Calculated properties

## TiSe₂, substitutional Bi on the Ti site (BiTi) in a sheet, 14.3% Bi doping
PBEsol results
work function: 5.60 eV

## GeSb2S2Te2, Sn substituting for Sb (site 1 of 2) in a sheet, 12.5% Sn
LDA results
remark: doubtful
work function: 5.13 eV

## IrPdSi₂ [Pmn2₁], (100) slab, 5.2 Å slab
PBEsol results
work function: 4.88 eV

## In [I4/mmm], (100) surface, 13.4 Å film
r2SCAN results
work function: 4.05 eV
measured: In (I4/mmm): work function 4.2 eV

## YB₂C₂ [P4/mbm], (101) slab, 10.2 Å slab
PBE results
work function: 3.48 eV

## BiSbSe₂Te, substitutional I on the Se site (ISe) (next to 1 Bi and 2 Sb) in a sheet, substituted fraction x = 1/8
PBE results
remark: doubtful
work function: 4.51 eV

## PdNi, thin film exposing the (110) face, t_film ≈ 9 Å, surface ∥ parent {100}_cubic, outermost Pd → Pt
r2SCAN results
work function: 5.31 eV

## TiTaSi₄ [Amm2], (010) slab, 5.3 Å slab
PBE results
work function: 4.61 eV